Ti2CF2, neutral Ti vacancy in a sheet, 45-atom cell
functional: r²SCAN
average DOS within approximately ±0.4 eV of the Fermi level: 0.304 states/eV per atom